lithium aluminum molybdate (P1̄) by HSEsol => E_f -2.30 eV atom⁻¹
K₂Cr₃Te₆ (C2/m) by r2SCAN+rVV10 => E_f -0.70 eV atom⁻¹